With PBEsol on rescaled r²SCAN geometries, we obtain for decohesion at a (111) layer of lanthanum atoms substituting for iridium in iridium (space group Fm-3m) (Γ_La = 3.91 nm⁻² (1 per 4 primitive 2D cells), cell charge q = 0, cleaved between atomic planes spaced by 2.22 Å) (remark: not checked against measurements; may be of another magnetic state) a change in unrelaxed cleavage energy per La atom with respect to the pristine crystal of -1.71 eV, an ideal cleavage strength (rigid separation, estimated at the opening where the r2SCAN stress peaks) of 32.9 GPa and a relative change in peak traction compared with the pure crystal, estimated at the r2SCAN peak opening of -26.5 %.